Simulation summary

RPBE//rev-vdW-DF2 run on reaction Ru(CH3)Cp(CO)2* → Ru(CH2)Cp(CO)2* + H* on Ru(0001) precovered with 7.5 NH per nm², supercell area of 1.59 nm² (remark: the layer has a lower arrangement that the search missed) finished: ETS relative to the gas-phase reactant = 1.87 eV, difference in gas-referenced transition-state energy between the covered and clean surfaces (covered − clean) = 1.88 eV
DFT (r2SCAN) run on amorphous oxide of Ga and Zn in the atomic ratio 1:2, Zn atom (bonded to 4 O; 3.56 Å from the defect) at interstitial H (charge +1; as a hydroxyl; nearest metals Zn at 2.2 Å, Ga at 2.5 Å, Zn at 2.5 Å, Zn at 2.9 Å and Ga at 3.0 Å) (remark: such values missed their lab check; a learned potential made the glass; the sign means little, as η is near 1) finished: C_Q (e²qQ/h) of ⁶⁷Zn = -19.5 MHz, asymmetry parameter η of the electric field gradient tensor = 0.95
hybrid DFT (HSE06) run on m-HfO₂, Zr-for-Hf substitution adjacent to a Ta-for-Hf substitution (ZrHf–TaHf), charge 0, spin 1/2, about C1 symmetry, nucleus: Hf with 7 O at 2.04 to 2.25 Å, 3.42 Å from the atom with the most spin (remark: hardly checked against measurements for such a metal; the isotropic part lacks core polarization) finished: ¹⁷⁷Hf HFC principal value Aii (lowest in magnitude) = 22.8 MHz, intermediate-magnitude principal value of the ¹⁷⁷Hf hyperfine tensor = 24.0 MHz, ¹⁷⁷Hf A-tensor eigenvalue of largest magnitude = 24.6 MHz
DFT (r2SCAN) run on Mo₃Si (Pm-3n, cubic), Cr₃Si-type, (001)[010] shear, other stress components relaxed (remark: past the first instability in r2SCAN) finished: normal strain εn across the shear plane at γ = 31.5% = 4.6 %, normal strain εn across the shear plane at γ = 35% = 5.6 %, normal strain εn across the shear plane at γ = 38.5% = 6.7 %, normal strain εn across the shear plane at γ = 42% = 7.9 %
RPBE//r²SCAN+rVV10 run on Br-covered Mo(100) at a coverage of 10.1 Br atoms/nm², starting from the clean surface, reaction HBr(g) → Br(surface) + 1/2 H2(g), 0.79 nm² supercell (remark: r2SCAN+rVV10 missed its lab check; r2SCAN+rVV10's magnetism here may be an artefact) finished: average reaction energy from zero to this coverage = -1.32 eV
ωB97M-V with measured sublimation enthalpies run on reaction CoCp2(g) + 5 HCHO(g) → Co(s) + 5 C2H2(g) + 5 CO(g) + 5 H2(g) (remark: this method missed its lab check) finished: ΔH_298K for the reaction = 8.86 eV
DFT (r2SCAN) run on InGaZnO4 (R3m) with Y on 11.1% of the In sites (1.4×10²¹ cm⁻³), crystal with Ga and Zn in separate layers, periodic array of neutral dopants, at the undoped r2SCAN lattice, site symmetry m (remark: not checked against measurements; the cell's shape limits the site symmetry) finished: average first-shell distance around yttrium = 2.269 Å, length of the shortest bond to yttrium = 2.249 Å, longest bond length around Y = 2.290 Å, distance of Y from the ideal lattice position = 0.15 Å, mean nearest-neighbour distance at the substitution site in the pristine host = 2.188 Å
a mean-field microkinetic model on rev-vdW-DF2 (worse than guessing on published processes) run on thermal ALD of Ni2Al3 on Al-terminated Ni2Al3(10-11) from Ni(iPr-dad)2, then Al(CH3CH(CH2)CH3)3, doses: 10 Pa for 2 s then 100 Pa for 10 s, with 5 s purges, iPr-dad: 1,4-diisopropyl-1,4-diazabutadiene (remark: this model missed its lab check; the precursor already loosens a ligand as it lands; the model has no sink for the precursor's carbon, so any that stays limits growth; the cycles deposit an excess of the co-reactant's metal, with solid AlN favoured; the co-reactant alone keeps depositing its own metal) finished: net Al GPC at 100 °C = 2.6 atoms/nm², net Ni GPC at 100 °C = 0.00 atoms/nm², net Al GPC at 400 °C = 350000 atoms/nm², net Ni GPC at 400 °C = 0.00 atoms/nm²
rev-vdW-DF2 run on Pd(111) (clean surface), ordered monolayer of the phosphonic acid C10H6F17O3P (R-PO(OH)2 → RPO3H* + ½ H2, R = 1H,1H,2H,2H-perfluorodecyl), Γ = 3.05 molecules nm⁻², 1/cell (remark: this kind of calculation missed its lab check; r2SCAN+rVV10's magnetism here may be an artefact; such changes were mostly too negative) finished: work function shift relative to the uncoated surface = 0.44 eV
r²SCAN+rVV10//rev-vdW-DF2 run on reaction Cu(hfac)* + H* → Cu* + Hhfac* on Al/Cu-terminated η2-CuAl(001) (axes b < c < a), Hhfac: hexafluoroacetylacetone (enol), hfac: hexafluoroacetylacetonate (remark: the same calculation in rev-vdW-DF2 missed its lab check; the saddle is only one stage's, and another may be higher; DFT didn't follow the whole path) finished: reaction barrier referenced to the separately adsorbed reactants = 1.51 eV
hybrid DFT (HSE06) run on As on Ga's site near the interface of HfO2 on GaAs(110), 1.1 Å into the GaAs from interface 2, the lower (110) face of GaAs against HfO2, at a site bonded to 3 As + 1 O, Fermi level at the VBM of GaAs, against grey As and α-Ga (remark: one site in one model; a hybrid's energy for a metal is a doubtful reference; not checked against measurements) finished: E^f (q = +2) = 2.06 eV, E^f (q = +1) = 2.32 eV, E^f (q = 0) = 2.21 eV
rev-vdW-DF2 run on a single Y adatom on bare InP(110) (remark: the same calculation in r2SCAN+rVV10 missed its lab check on barriers; the adatom is metastable, as it's lower once it enters or rearranges the surface; it may sink or react before it hops; it lies within the top layers, so is no ordinary adatom) finished: lowest hopping diffusion barrier = 0.660 eV, ΔE_hop, second easiest direction = 1.317 eV
DFT (PBEsol) run on hydroxylated α-Al2O3(0001), with 15.3 bridging OH per nm², band of the Al-O stretch of OH bonded to two Al and Zn (one mode per cell) at the reacting site after the step O-SiMe3* + ZnEt2 → O-ZnEt* + SiMe3Et (earlier: SiMe3(NMe2) binds at O-H and loses NMe2 as HNMe2), 1.4 nm² cell (remark: not checked against measurements; another conformer than in r2SCAN+rVV10; the product may have lower forms; less sure, as it couples to atoms that were held) finished: infrared intensity per cell for polarization perpendicular to the surface = 15 km/mol
hybrid DFT (HSE06) run on ordered Hf₀.₅Zr₀.₅O₂ (Pc, monoclinic), Ta-for-Hf substitution adjacent to a F-for-O substitution (TaHf–FO), atomically ordered alloy, global-minimum geometry for each charge state q (remark: the pair may not be bound; not checked against measurements) finished: defect relaxation volume in charge state +2 at EF = E_VBM = -1.1 Å^3, trace of the relaxation volume tensor for q = +2, EF at the CBM = 2.4 Å^3, strain derivative of the defect formation energy, dE_f/dε, for biaxial tension in the (001) plane, q = +2, EF at the VBM = 4 meV/%, formation energy strain slope, uniaxial tension ∥ [100], q = +2, EF − E_VBM = 0 = -56 meV/%
optB86b-vdW on r²SCAN geometries run on V₂AlC (P6₃/mmc, hexagonal), Ga diffusing by the vacancy mechanism, on the Al sublattice, in a pair with one Al vacancy (remark: not checked against measurements) finished: Eb(solute–vacancy), with Eb > 0 for attraction = 0.06 eV
PBEsol on r²SCAN+rVV10 geometries run on Bi-substituted SrHfO₃ perovskite (2 Bi replacing Sr, 1 Sr vacancy, 8-f.u. cell), min-energy config. found, stress = 0, SG Pm, axes apc ≤ bpc ≤ cpc (remark: not checked against measurements) finished: mean Z*aa(Hf) = 5.70 e, bb component of the Born effective charge tensor averaged over Hf sites = 5.63 e, mean Born effective charge Z*cc of Hf = 5.54 e, mean Z*aa(O) = -2.85 e, bb component of the Born effective charge tensor averaged over O sites = -2.70 e, mean Born effective charge Z*cc of O = -2.75 e